r2SCAN meta-GGA gives Ba_Nb in ζ-niobium pentoxide a distance from the Ba atom to its nearest neighbour, O (charge -1) of 2.45 Å, a displacement of the Ba atom from the lattice site (charge -1) of 0.58 Å, a distance from the Ba atom to its nearest neighbour, O (charge -3) of 2.43 Å and a displacement of the Ba atom from the lattice site (charge -3) of 0.52 Å. HSE06 hybrid DFT gives Ba on Zn's site in MgZnO2 (Pmc21) (an ordered alloy) a distance from the Ba atom to its nearest neighbour, O (charge +1) of 2.39 Å, a displacement of the Ba atom from the lattice site (charge +1) of 0.24 Å, a distance from the Ba atom to its nearest neighbour, O (charge 0) of 2.41 Å and a displacement of the Ba atom from the lattice site (charge 0) of 0.04 Å.